## monoclinic HfO2 [P21/c], S on O's site next to W on Hf's site, charge +1, spin 1/2, on the O site with 4 Hf at a mean 2.20 Å, about C1 symmetry, nucleus: Hf with 6 O at 2.00 to 2.36 Å and 1 S at 2.48 Å, 3.77 Å from the atom with the most spin
HSE06 results
remark: hardly checked against measurements for such a metal; the isotropic part lacks core polarization
Hf-177 isotropic HFCC: 16.9 MHz
¹⁷⁷Hf dipolar HFC A_dip (A∥ = A_iso + 2A_dip): 0.97 MHz

## ordered Hf0.5Zr0.5O2 [Pc], Ga_Hf-Ta_Hf pair, polar orthorhombic phase, Hf and Zr in alternate (001) planes, charge -1, spin 1/2, about C1 symmetry, nucleus: Hf with 7 O at 2.04 to 2.26 Å, 3.77 Å from the atom with the most spin
DD-PBE0 on HSE06 geometries results
remark: hardly checked against measurements for such a metal; the isotropic part lacks core polarization
Hf-177 isotropic HFCC: 2.53 MHz
¹⁷⁷Hf dipolar HFC A_dip (A∥ = A_iso + 2A_dip): 0.41 MHz

## quartz (silicon dioxide) [P3221], Hf_Si-Li_i pair, charge 0, spin 1/2, about C2 symmetry, nucleus: Hf with 4 O at 1.94 to 2.05 Å, part of the defect and with the most spin
DD-PBE0 on HSE06 geometries results
remark: hardly checked against measurements for such a metal; this charge is never the stable one; the orbital term is left out, and may be large; the isotropic part lacks core polarization
Hf-177 isotropic HFCC: 684 MHz
¹⁷⁷Hf dipolar HFC A_dip (A∥ = A_iso + 2A_dip): 9.39 MHz